Calculated properties

DFT-PBEsol run on Ag1 Ca1 P1(101̄0) slab [P6̄2m], film 12.0 angstroms in thickness (remark: doubtful) finished: work function Φ = 2.54 eV
r2SCAN+rVV10 run on ScGe2SbS5 [P3m1], sheet, 2 layers (remark: doubtful) finished: work function Φ = 4.21 eV
DFT-PBE run on TiVO4 [I-4m2], (100) surface, 5.7 Å film finished: work function Φ = 4.76 eV
PW91 run on Ge1 Pb4 Si1(101) slab [P4/mmm], film 8.3 angstroms in thickness finished: work function Φ = 3.76 eV
DFT-PBE run on N5 Ti3 Zr2(100) slab [C2/m], film 18.0 angstroms in thickness finished: work function Φ = 3.65 eV
DFT-PBEsol run on Ni2 Sc2 Sn1(100) slab [P4/mbm], film 7.0 angstroms in thickness finished: work function Φ = 3.51 eV
DFT (LDA) run on L12 PtAu₃(111) slab [Pm3̄m], film 9.3 angstroms in thickness finished: work function Φ = 5.76 eV
DFT-PBE run on Se4 Sn3 Te2, 2D sheet finished: work function Φ = 5.26 eV
PBE+D3 run on Ga1 P2 Sb1(100) slab [Ima2], film 9.6 angstroms in thickness finished: work function Φ = 4.87 eV
DFT-r2SCAN run on fcc iridium(001) slab [Fm3̄m], film 3.8 angstroms in thickness finished: work function Φ = 5.82 eV; vs measured: work function 5.67 eV (fcc, single crystal, (001) face)
DFT-PBE run on niobium monoboride, (001)-oriented slab, thickness of about 8 Å, with substitution of the outermost Nb by V finished: work function Φ = 4.06 eV
optB86b-vdW run on B1 Ge2 V1(112̄0) slab [P3m1], film 7.2 angstroms in thickness finished: work function Φ = 4.78 eV
DFT-r2SCAN run on Pt2GeSi [Pmc21], (010) surface, 18.0 Å film finished: work function Φ = 4.67 eV
DFT-PBE run on Co1 Ge1 Ir1 Si1(001) slab [P2₁], film 9.5 angstroms in thickness finished: work function Φ = 4.91 eV
DFT-PBE run on Al1 Co1 Cu1 Ti1(110) slab [P4mm], film 9.9 angstroms in thickness finished: work function Φ = 4.26 eV
DFT (LDA) run on orthorhombic PtSi [Pnma], (100) surface, 11.3 Å film finished: work function Φ = 5.24 eV; vs measured: PtSi (Pnma): work function 4.97 eV